Computed values

| Crystal | Symmetry | System | Theory | Work function [eV] |
|---|---|---|---|---|
| La$_{21}$Mn$_8$Sn$_7$C$_{12}$(100) slab | Fm$\bar{3}$m, No. 225 | top layer a half-occupied layer of C, then 4 La | r²SCAN | 2.77 |
| CaNi$_{12}$B$_6$(02$\bar{2}$1) slab | R$\bar{3}$m, No. 166 | top layer Ni$_2$B, then 2 Ni | r²SCAN | 4.90 |
| Sr$_2$MgAu$_4$Al$_3$(112) slab | P$\bar{4}$m2, No. 115 | top layer Al, then Au | r²SCAN | 3.53 |
| cubic silicon diphosphide(110) slab | - | top layer P, then Si$_2$P$_2$ | r²SCAN | 4.85 |
| Sc$_2$Fe$_3$Al(0001) slab | P6$_3$/mmc, No. 194 | top layer a half-occupied layer of Al, then Sc | r²SCAN | 3.38 |
| CsCl-type ScRu(111) slab | - | top layer Ru, then Sc | r²SCAN | 4.27 |
| Sr$_{13}$Al$_6$Si$_8$O(010) slab | C2/m, No. 12 | top layer Sr$_{13}$Al$_6$Si$_8$O, then Sr$_{13}$Al$_6$Si$_8$O | r²SCAN | 3.26 |
| NbW$_4$Mo$_3$(010) slab | Pmmm, No. 47 | top layer NbW$_2$Mo, then W$_2$Mo$_2$ | r²SCAN | 4.66 |
| YNi$_6$Si$_6$(101) slab | P$\bar{4}$b2, No. 117 | top layer a half-occupied layer of Y, then NiSi$_2$ | r²SCAN | 4.34 |
| Au$_2$MnAl(111) slab | Fm$\bar{3}$m, No. 225 | top layer Au, then Mn | r²SCAN | 4.42 |
| YAuAl$_3$(001) slab | I4mm, No. 107 | top layer Au, then 2 Al | r²SCAN | 4.40 |
| ZrIr2 | Fd-3m | (331) surface, ending in Ir over Zr | r²SCAN | 4.20 |
| CsCl-type YbZn(111) slab | - | top layer a half-occupied layer of Zn, then Yb | r²SCAN | 2.96 |
| TbCo4B4 | P42/nmc | (001) surface, ending in 2 Co over 2 B | r²SCAN | 4.68 |
| Y3IrGa3 | C2/m | (010) surface, ending in Y3IrGa3 over Y3IrGa3 | r²SCAN | 3.67 |
| LaPdCu(10$\bar{1}$0) slab | P$\bar{6}$m2, No. 187 | top layer Cu, then La | r²SCAN | 4.08 |